gas-phase reaction Al(SH)3 → Al(SH)2 + SH by a collision-limit estimate on PBE0-D3(BJ) (remark: not checked against measurements) => log10 k$_∞$ (s⁻¹), upper bound, 200 °C -23.7, log10 k$_∞$ (s⁻¹), upper bound, 300 °C -16.5, log10 k$_∞$ (s⁻¹), upper bound, 400 °C -11.4
polar orthorhombic (Pca21) ZrO2 with In on 6.25% of the cation sites and Nb on 6.25% of the cation sites, stress-free, one quasi-random Zr28In2Nb2O64 cell by r2SCAN+rVV10 => average volume per cation 33.81 Å3, average anion off-centering along the polar direction, relative to the fluorite sites 0.285 Å
nitrogen incorporated in place of oxygen in the amorphous InGaZnO$_4$ network, O site with d(O–Ga) = 1.83 Å and d(O–Zn) = 1.93, 1.96 Å in the defect-free cell by DD-PBE0 (remark: a learned potential made the glass; not checked against measurements, and a related check on crystals missed; one site in one model) => V_O filling energy per ½N$_2$ (charge 0 vacant, -1 occupied, ε$_F$ at the CBM, negative if energy is released) -0.09 eV, V_O filling energy per ½N$_2$ (charge +2 vacant, -1 occupied, ε$_F$ at the CBM, negative if energy is released) -0.27 eV
AlN, carbon incorporated on the aluminum sublattice (C$_{\mathrm{Al}}$), direction-averaged, q = +1, n$_{def}$ = 1e20 cm⁻³, carrier-phonon scattering not included by HSE06 (partly with r2SCAN force constants) + T-matrix and Boltzmann transport (remark: the same calculation in r2SCAN missed its lab check on dopants that give free carriers; the defect's scattering is probably a little low) => phonon thermal conductivity k$_{ph}$ at room temperature for a Casimir length of 20 nm 30.4 W/(m K), phonon thermal conductivity k$_{ph}$ at room temperature for a Casimir length of 100 nm 71.8 W/(m K), phonon thermal conductivity k$_{ph}$ at room temperature for a Casimir length of 1000 nm 147 W/(m K)
short-circuited Ta(110)/Pca2_1-Hf$_{0.5}$Zr$_{0.5}$O$_2$(001)/Ta(110) heterostructure, t$_{FE}$ = 8 cation layers, cation-ordered, Ta (bcc) strained to the FE, abrupt interfaces, single domain, P referenced to Fm-3m fluorite by PBEsol on r2SCAN+rVV10 geometries (remark: the same calculation in HSE06 missed its lab check) => conduction-band offset from the electrode Fermi level (P away from the interface) 1.03 eV, φ$_{Bn}$ at the interface where P points from the film into the electrode 1.33 eV, p-type Schottky barrier with polarisation pointing away from the interface 3.03 eV, E$_F$ − E$_V$ at the interface that the polarisation points towards 2.72 eV
orthorhombic Si$_2$N$_2$O (Cmc2$_1$, #36), oxygen–oxygen defect pair (O$_{\mathrm{N}}$–O$_{\mathrm{N}}$), lowest-energy structure taken separately for each charge by r2SCAN (remark: not checked against measurements) => lowest of the three principal elastic dipole components, charge -2, Fermi level pinned to the VBM (positive = lattice dilation) 1.8 eV, elastic dipole tensor, middle principal component, q = -2, E$_F$ at VBM, positive if the defect expands the lattice 10.2 eV, largest principal value of the elastic dipole tensor in charge state -2 with the Fermi level at the VBM (positive for lattice expansion) 17.2 eV
amorphous In-Ga-Zn oxide (In:Ga:Zn = 5:1:3), Zn atom (bonded to 4 O; 3.54 Å from the defect) at an O vacancy holding one H (charge -1; as H on metal; the missing O was bonded to 1 Ga and 2 Zn; nearest metals In at 1.6 Å, In at 1.8 Å, Zn at 1.9 Å, Zn at 3.5 Å and In at 3.6 Å) by r2SCAN (remark: such values missed their lab check; a learned potential made the glass; it may ionize in a larger cell; metals trap two of the electrons, and in HSE06 such forms are almost never as stable as charge +1) => electric quadrupole interaction constant C_Q(⁶⁷Zn) 27.9 MHz, quadrupole asymmetry parameter η 0.69
an isolated pair of neutral He and Ca atoms, lowest electronic state found, spin-unrestricted by scalar-relativistic CCSD(T) (remark: unlike r2SCAN's) => excess of α over β electrons at an interatomic distance of 0.15 Å 0.00, excess of α over β electrons at an interatomic distance of 0.45 Å 0.00, excess of α over β electrons at an interatomic distance of 0.5 Å 0.00
Ru_Pd point defect in a free-standing Cairo-pentagonal PdSe$_2$ monolayer by HSE06 (remark: such sites, shapes and spins missed their lab check) => total spin moment, charge state -1 1 μB, d(Ru–Se) to the nearest neighbour at q = -1 2.41 Å, q$_{Bader}$(Ru), charge state -1 0.33 e
Mg + Ti system (two neutral atoms in free space), lowest state found, impact parameter b = 0, vs. E$_{cm}$ by scalar-relativistic LDA (remark: not checked against measurements) => distance of closest approach at 1000 eV 0.4183 Å, distance of closest approach at 3000 eV 0.2633 Å
amorphous 2:1:1 indium-gallium-zinc oxide, H atom (neighbours In at 1.88 Å (which has 4 O), In at 2.19 Å (5 O); nearest O at 2.73 and 2.89 Å) at an O vacancy holding one H (charge +1; as H on metal; the missing O was bonded to 4 In; nearest metals In at 2.0 Å, In at 2.3 Å, In at 2.5 Å, In at 2.7 Å and In at 3.6 Å) by HSE06 on r2SCAN geometries (remark: such values missed their lab check, which had only other elements; a learned potential made the glass) => electric quadrupole coupling constant C_Q of the ²H nucleus 0.043 MHz, quadrupole asymmetry parameter η 0.38
elementary step Ti(NH$_2$)Cl$_3$* → TiCl$_3$* + NH$_2$* on TiN(100) with mixed N/Ti termination by optB88-vdW//rev-vdW-DF2 (remark: this method puts whole depositions too far uphill) => reaction energy at infinite separation of the adsorbed species 1.64 eV
dissociative electron capture by gaseous TiClI to give TiI + Cl⁻ by r2SCAN-D4//ωB97X-D3(BJ) (remark: not checked against measurements) => thermodynamic threshold (T = 0 K) 1.40 eV
gas-phase ion-pair formation e⁻ + SiH3(CH2SiMe3) → SiH3⁻ + CH2SiMe3⁺ (rearranged) + e⁻ by r2SCAN-D4//ωB97X-D3(BJ) (remark: not checked against measurements) => thermodynamic threshold (T = 0 K) 8.73 eV
bare W(110) slab, (cyclopentadienyl)tris(dimethylamido)hafnium adsorbed on a full inhibitor layer of methanethiol (bound by MeSH → CH3S* + ½ H2; 8.1 per nm²), less one molecule per cell,, lateral cell area: 1.48 nm² by transition-state theory on r2SCAN+rVV10 (remark: not checked against measurements; the reference layer relaxed to a lower form; with estimated vibrations) => log10 of the molecular desorption rate constant in s⁻¹ at 150 °C 11.7
free-standing (011) slab of polar orthorhombic (Pca21) Hf$_{0.5}$Zr$_{0.5}$O$_2$ with 8 cation layers, polar axis c, Hf and Zr in alternate planes, at -1.5% biaxial strain, with 1 × (OH⁻ added on the positive face and H⁺ added on the negative face) per 36 Å² cell by r2SCAN+rVV10 (remark: not checked against measurements) => relative change in interlayer spacing from the bulk value for cation layers 1 and 2 (layer 1 at the positive face of the polarisation) -20.8 %, relative change in interlayer spacing from the bulk value for cation layers 2 and 3 (layer 1 at the positive face of the polarisation) 9.4 %, relative change in interlayer spacing from the bulk value for cation layers 3 and 4 (layer 1 at the positive face of the polarisation) -2.7 %, relative change in interlayer spacing from the bulk value for cation layers 4 and 5 (layer 1 at the positive face of the polarisation) 2.1 %, relative change in interlayer spacing from the bulk value for cation layers 5 and 6 (layer 1 at the positive face of the polarisation) -1.9 %, relative change in interlayer spacing from the bulk value for cation layers 6 and 7 (layer 1 at the positive face of the polarisation) 3.9 %
Ge(SiH$_3$)$_2$F-H + HF (Ge-H cleavage in water, SiGe cluster model), with 3 extra explicit water molecules and 1 M etchant, via an associative route by r2SCAN-D4/SMD//B3LYP-D4 (remark: this method missed its lab check; the change with temperature is unreliable; ωB97M-V's barriers for Ge and SiGe are far above those from measured etch rates) => log10 of the per-bond transition state theory rate in s⁻¹ at 80 °C in 1 M etchant -3.5
monoclinic HfO$_2$($\bar{1}$11) hydroxylated to 2.3 bridged and 2.3 terminal OH groups/nm², surface O atom (bonded to Hf, and to Hf of the adsorbate; level with the adsorbate-free surface's top heavy atom) beside the adsorbed product of the step O-H* + O-Hf(OMe)3* → (O)2Hf(OMe)2* + MeOH (earlier: Hf(OMe)4 monomer binds at O-H and loses OMe as MeOH), surface coverage 0.76 nm⁻² by HSE06 ΔSCF on r2SCAN+rVV10 geometries (remark: its lab check passed, but had no case like this; the product may have lower forms) => binding energy E$_b$ of the oxygen 1s level with respect to the vacuum level of the surface without adsorbates (calibrated to one measured line) 534.51 eV, ΔBE(O 1s) vs. the substrate peak -0.69 eV
amorphous 1:3:6 indium-gallium-zinc oxide, O atom (of a hydroxyl; neighbours Zn at 1.97 Å (which has 4 O), In at 2.15 Å (5 O); H at 0.970 Å; 0.97 Å from the defect) at interstitial H (charge +1; as a hydroxyl; nearest metals Zn at 2.5 Å, In at 2.5 Å, Zn at 2.8 Å, In at 2.8 Å and Zn at 2.8 Å), broadening of 1 eV, energy axis shifted so the ZnO peak matches experiment by r2SCAN with a full core hole (remark: such values missed their lab check; a learned potential made the glass) => X-ray absorption onset E$_{onset}$ at the O K edge (0.25 Mb criterion) 533.11 eV, E$_{centroid}$ (O K-edge XAS, 528–548 eV) 539.10 eV, 1st peak energy in O K-XANES (of 2 peaks) 534.6 eV, O K-edge XAS peak position (peak 2 of 2) 538.0 eV
monolayer InSe on a polar monolayer of α-In2Se3-type Ga2Te3, 1×1 on 1×1 cells, the polar layer strained to fit, the polar layer's dipole away from InSe, which lies on its sixfold side by rev-vdW-DF2 with spin-orbit coupling (remark: not checked against measurements; rough, as the gap is nearly or fully closed) => energy of the valence band top at the Gamma point measured from the vacuum level above -5.010 eV, projected weight of the highest-energy valence band state on layer 1 from the bottom 100 %, projected weight of the highest-energy valence band state on layer 2 from the bottom 0.00 %, conduction band minimum (CBM) relative to the top-side vacuum level, at 0.96 of the way from Γ to M -5.092 eV, layer 1 contribution to the CBM (layers counted from the bottom) 94 %, layer 2 contribution to the CBM (layers counted from the bottom) 6 %
Rh3Bi2S2 (C2/m), r2SCAN structure, axes c < b < a by HSE06 + Boltzmann transport with a constant relaxation time (remark: the same calculation in r2SCAN missed its lab check on Hall coefficients for a constant mean free path; a component's sign depends on the scattering that is assumed; so anisotropic that a polycrystal's value can lie far from the mean) => 295 K ordinary Hall coeff. (low field, avg. over directions, − for electrons, + for holes) 1.85 ×10⁻¹⁰ m³/C
diamond cubic Si (Fd-3m), B on Si's site next to interstitial Ni, charge -1, atom: Ni with 1 B at 2.02 Å and 6 Si at 2.37 to 2.48 Å, part of the defect by r2SCAN ΔSCF (remark: such values missed their lab check, which had only other elements; one k-point can split like atoms by about 0.3 eV) => Ni 2p core-level binding energy shift relative to interstitial Ni in charge state 0 -0.53 eV, initial-state contribution to the Ni 2p core-level shift relative to interstitial Ni in charge state 0 -0.33 eV, Ni 2p XPS shift due to final-state effects (referenced to interstitial nickel in the 0 charge state) -0.20 eV
La,Gd-codoped polar orthorhombic (Pca2_1) ZrO$_2$ with La on 3.12% and Gd on 3.12% of the cation sites and compensating vacancies on 1.56% of the O sites, stress-free, one Zr$_{30}$LaGdO$_{63}$ SQS, homogeneous ferroelectric reversal along the tetragonal-mediated path by LDA (remark: the same calculation in r2SCAN+rVV10 missed its lab check; real films switch at far lower fields) => forward intrinsic coercive field (maximum-slope estimate from the switching path) 9.3 MV/cm, intrinsic coercive field from max. dE/dP along the path, backward switching 7.4 MV/cm
H at the Σ3 (112) coherent twin (symmetric tilt about [1$\bar{1}$0]) in bcc Mo, solute in interstitial positions, 1.37 per nm² of boundary area by r2SCAN + Landauer transport (remark: this method missed its lab check on pure metals' clean boundaries; may not be converged) => impurity-induced excess boundary resistance (resistance × area) 0.007 fΩ m², specific resistance 0.661 fΩ m², 1 − T̄ (T̄ = mean electron transmission probability) 44.2 %, Landauer G/A 0.6696 ×10¹⁵ S/m²